DFT results

formula & symmetry & system & method & remark & result \\
\hline
IrGe$_4$As$_3$(112) surface & #1 & - & r²SCAN+rVV10 & - & surface energy 1.27 J/m² \\
TiTh$_2$C$_2$Se$_2$ & #139 & - & DFT-r2SCAN & - & bulk modulus 112 GPa \\
SiTe$_2$ & #82 & - & DFT-HSE06 & - & calculated band gap 2.09 eV \\
BaSr2Mn2O6(SeO3) & P21 & - & DFT-HSE06 & - & calculated band gap 3.89 eV \\
bulk Janus 3R-MoSeS & - & neutral missing Mo atom (v$_{Mo}$), in the molybdenum-rich limit & r²SCAN+rVV10 & - & formation energy 6.60 eV \\
TaScC$_2$ & #194 & - & DFT-r2SCAN & - & shear modulus 158 GPa; Young's modulus 388 GPa \\
Zn$_3$Au$_2$Cu$_9$Pd$_2$Sb$_2$(001) surface & #139 & slab: large & RPBE & - & adsorption energy of S by RPBE 0.37 eV \\
Al$_{16}$Cu$_{16}$Si$_4$O$_{41}$ & #1 & - & r²SCAN+U+rVV10 & - & formation energy -2.43 eV per atom \\
Sn(PO4)(OH)·H2O & P-1 & (001) surface & DFT-r2SCAN & - & surface energy 0.35 J/m² \\
In$_5$Ti$_2$(201) surface & #127 & slab: large & RPBE & - & adsorption energy of H by RPBE -0.09 eV \\
MnHf29N40 & C2/m & - & DFT-r2SCAN & the magnetic order is undecided & largest atomic moment 2.77 μB; magnetisation 0.04 T; lead of parallel spins over the best other order 0.0 meV per magnetic atom \\
FeGd$_2$N$_3$ & #71 & - & DFT-r2SCAN & - & density 8.75 g/cm³; energy above competing phases -69 meV/atom; cohesive energy 5.82 eV/atom \\
BiMgAsIBr & R3m & - & HSE06+D3 & - & volume 29.4 Å³ per atom \\
PbIr(10$\bar{1}$0) surface & #194 & slab: large & RPBE & - & adsorption energy of O by RPBE 0.55 eV; adsorption energy of OOH by RPBE 4.02 eV; adsorption energy of O less that of OOH by RPBE -3.48 eV \\
Pb6Y2HfSn2Te13 & P-1 & (1-10) surface & r²SCAN+rVV10 & - & ionization energy 4.94 eV \\
Al$_4$GaInTe$_6$ & #8 & - & HSE06+D3 & - & calculated least direct gap 1.67 eV; calculated band gap with spin-orbit coupling 0.97 eV; density 4.87 g/cm³; energy above competing phases 36 meV/atom \\